Calculations on the band of the Si-O stretch of OH bonded to Si (mixed with the bend of OH bonded to Si; motion of the slab's own bonds; 10 modes per cell) at the reacting site before the step O-H* + HfCp2Cl2 → O-Hf(C5H5)2Cl* + HCl on α-cristobalite SiO2(101) slab bearing 4.9 single silanols (≡Si-OH) per square nanometer of surface (in-plane cell area of 1.6 nm²) with rev-vdW-DF2 (remark: such values missed their lab check in r2SCAN+rVV10) yield a harmonic vibrational frequency (intensity-weighted average) of 902 cm⁻¹.